DFT results

formula; case; method; remark; result
hydroxylated α-quartz SiO2(0001) with 9.7 geminal silanols per nm²; etch step (*O)2Si(OH)2 + SF4(g) → (*O)2SiF(OH) + SF3(OH)(g) (SF4 replacing OH), surface unit cell of 1.44 nm²; ωB97M-V//r2SCAN+rVV10 with a CCSD(T) cluster correction; r2SCAN+rVV10 missed its lab check on barriers; "intrinsic barrier from the adsorbed state 1.03 eV; ETS − E_separated reactants 0.75 eV; reverse activation energy from the adsorbed products 1.03 eV; overall activation barrier including product desorption (maximum energy increase from any state to a subsequent one) 1.10 eV"
H2S adsorbed on bare MgO(100); coverage 0.71 per nm², reacted: split into SH (on Mg) and H (on O), 1 S-H bond opened; HSE06-D3//r2SCAN+rVV10; "not checked against measurements; other products may be lower"; adsorption energy with surface reaction, referenced to the gas-phase molecule (exothermic negative) -0.82 eV
the reaction AlH(CH3)2Cl* + Rh(PF3)2* → Rh(CH3)(PF3)2* + AlH(CH3)Cl* on Al/Rh-terminated RhAl(110); -; r2SCAN+rVV10//rev-vdW-DF2; "this method puts whole depositions too far uphill; a bond is so stretched that an adsorbate may be little more than its pieces"; reaction energy at infinite separation of the adsorbed species 0.47 eV
single Co atom adsorbed at an A-type, square-microfaceted step of Ni(111); -; RPBE; the same calculation in r2SCAN+rVV10 missed its lab check on barriers; "diffusion barrier for hops on the terrace above the step 0.095 eV; energy barrier for hops parallel to the step, at its lower edge 0.460 eV; energy barrier for an adatom at the upper step edge to hop down to the lower terrace 0.555 eV; additional step-edge barrier for hopping down, taken as descent saddle energy minus terrace saddle energy 0.461 eV; push-out barrier for step descent, from the upper edge 0.320 eV; Ehrlich–Schwöbel barrier via atomic exchange (saddle-point energy at the step minus that on the terrace) 0.226 eV"
amorphous SiBCN (hydrogen content 8 at.%, cell composition Si28B24N54C8H10); reaction Si-N + NH3 → Si-NH2 + H-N of one molecule with one Si-N bond, at the bond with the lowest-energy activated complex found; r2SCAN on r2SCAN+rVV10 geometries; "barely checked against measurements; the glass is a bond-switching model; this glass's gap and easiest reactions may be those of defects; probably about 0.2 eV too low, to judge by coupled cluster on molecules"; energy barrier relative to the most stable pre-reaction complex at the bond 0.64 eV
reaction Ni(iPr-amd)2* → Ni(CH3CH(CH2)NC(CH3)NCH(CH3)CH3)(iPr-amd)* + H* on Al/Ni-terminated NiAl(110) precovered with 12.2 Al per nm²; 1.64 nm² cell, iPr-amd: N,N'-diisopropylacetamidinate; optB88-vdW//rev-vdW-DF2; "the same calculation in rev-vdW-DF2 missed its lab check on clean surfaces' barriers; the surface itself rearranges"; ETS − E(gas-phase reactant) -2.55 eV
H/Si(110) at 1 ML coverage (one H atop each surface Si); band of the Si-H stretch of SiH bonded to three Si (one mode per cell) at the reacting site before the step Si-H* + HfCl4 → Si-HfCl3* + HCl, 1.3 nm² supercell; DFT (PBEsol); not checked against measurements; infrared intensity I⊥ (per cell, field perpendicular to the surface plane) 7.8 km/mol
dissociative electron attachment to gas-phase B(SiH3)Cl2 producing BCl2⁻ and SiH3; -; r2SCAN-D4//ωB97X-D3(BJ); not checked against measurements; thermodynamic threshold (T = 0 K) 2.26 eV